SevenNet-l3i5 (machine-learned potential) gives Al₂In₃NAs₄ (Imm2) a modulus of rigidity (Hill average) of 25.94 GPa, a Hill Young's modulus EH of 67.63 GPa, a Poisson's ratio from the Hill-averaged bulk and shear moduli of 0.304, a longitudinal sound speed in the polycrystalline material of 4.309 km s⁻¹, a shear sound speed (polycrystalline) of 2.288 km s⁻¹ and a Debye temperature from elastic wave velocities of 264.4 K.
PET-OMat-S (machine-learned potential) predicts that intermetallic Ti₆PdPt (Pm3̄) has a modulus of rigidity (Hill average) of 51.72 GPa, a Hill Young's modulus EH of 138.5 GPa, a highest Γ-point phonon frequency of the simulation cell of 315.8 cm-1, an E_mix (ref. Ti₃Pt and Ti₃Pd, both Pm3̄n) of 2.446 meV atom⁻¹, a Poisson's ratio from the Hill-averaged bulk and shear moduli of 0.339 and a longitudinal sound speed in the polycrystalline material of 5.289 km s⁻¹.
PBEsol gives Mg₂GeTe₄ (I4̄2m) a modulus of rigidity (Hill average) of 7.93 GPa, a Hill Young's modulus EH of 21.25 GPa, an elastic stiffness constant C11 of 34.21 GPa, an elastic stiffness constant C12 of 12.58 GPa and an elastic stiffness constant C13 of 20.42 GPa.
PET-OMat-S (machine-learned potential) gives intermetallic BaAg₂GaSn (Imm2) a modulus of rigidity (Hill average) of 14.97 GPa, a Hill Young's modulus EH of 40.39 GPa, a Poisson's ratio from the Hill-averaged bulk and shear moduli of 0.349, a longitudinal sound speed in the polycrystalline material of 3.059 km s⁻¹, a shear sound speed (polycrystalline) of 1.472 km s⁻¹ and a Debye temperature from elastic wave velocities of 166.2 K.
MACE-MPA-0 (machine-learned potential) gives FeIr2Al3 (P4/mmm) a modulus of rigidity (Hill average) of 125.5 GPa, a Hill Young's modulus EH of 318.8 GPa, an elastic stiffness constant C11 of 377.3 GPa, an elastic stiffness constant C12 of 150.1 GPa, an elastic stiffness constant C13 of 158.2 GPa and an elastic stiffness constant C33 of 392.4 GPa.
MACE-MPA-0 (machine-learned potential) gives the calcium zirconium tin nitride Ca₂ZrSnN₄ (P2/m) a modulus of rigidity (Hill average) of 97.54 GPa, a Hill Young's modulus EH of 240.1 GPa, a Poisson's ratio from the Hill-averaged bulk and shear moduli of 0.231, a longitudinal sound speed in the polycrystalline material of 7.231 km s⁻¹, a shear sound speed (polycrystalline) of 4.277 km s⁻¹ and a Debye temperature from elastic wave velocities of 592.8 K.
PET-OMAD-S (machine-learned potential) predicts that the scandium indium aluminum nitride Sc₂In₂AlN₅ (R3̄m) has a modulus of rigidity (Hill average) of 112.6 GPa, a Hill Young's modulus EH of 283.3 GPa, an elastic stiffness constant C11 of 370.8 GPa, an elastic stiffness constant C12 of 128.3 GPa, an elastic stiffness constant C13 of 92.63 GPa and an elastic stiffness constant C33 of 385.5 GPa.
PET-OMAD-S+D3(BJ) (machine-learned potential) predicts that Rb3K2AgBiSb (R3m) has a modulus of rigidity (Hill average) of 8.40 GPa, a Hill Young's modulus EH of 21.73 GPa, a highest Γ-point phonon frequency of the simulation cell of 190.2 cm-1, an E_mix (ref. Rb₃K₂AgSb₂ and Rb₃K₂AgBi₂, both R3̄m) of 0.694 meV atom⁻¹, a Poisson's ratio from the Hill-averaged bulk and shear moduli of 0.293 and a longitudinal sound speed in the polycrystalline material of 2.529 km s⁻¹.